Computed values

crystal; symmetry; case; method; remark; change in the relaxed work of separation per As atom (its segregation energy from the crystal to the new surface, negative if it embrittles) [eV]; relative change in the relaxed work of separation (from the pure crystal's) [%]
Ir; Fm-3m; cleavage through a sheet of As on Ir sites in the (111) plane, 3.91 As per nm² or 1 per 4 primitive cells of the plane, neutral cell, cut between atomic planes 2.22 Å apart; r²SCAN+rVV10 on r²SCAN geometries; the same calculation in r2SCAN missed its lab check; -1.86; -19.7